With a tunnelling model on r2SCAN (VASP, relaxed), we obtain for P substituting for Ge in plane 4 (site 4, 3 Ge and 1 Si neighbors) at the a-Ti0.50(Si,Ge)0.50/Si0.5Ge0.5 interface, sample 4 a log10 of the contact resistivity in Ω cm² of -9.40.
With r2SCAN (VASP, relaxed), we obtain for As for Si in plane 2 (site 1, with 4 Si as neighbours) at a contact of amorphous Co0.50Si0.50 on Si, sample 2 a segregation energy from the bulk of -0.918 eV, a shift of the electron barrier of -0.318 eV and a volume added by the dopant of 1.99 Å³.
With PET-MAD (a learned potential, unrelaxed), we obtain for In for Si in plane 2 (site 2, with 1 Hf and 4 Si as neighbours) at a contact of amorphous Hf0.50Si0.50 on Si, sample 3 a segregation energy from the bulk of -0.73 eV.
Calculations on chemisorbed O on 1 ML of Re on Pt-covered Au(111) strained by +3% with the mean of r2SCAN and BEEF-vdW yield a O adsorption energy at 1/4 ML of -4.08 eV, a O adsorption energy from 1/4 to 1/2 ML of -3.93 eV, a O adsorption energy from 1/2 to 1 ML of -3.33 eV, a upright O vibration at 1/4 ML of 406 cm⁻¹ and an energy of swapping the top two layers under oxygen of 0.96 eV/atom.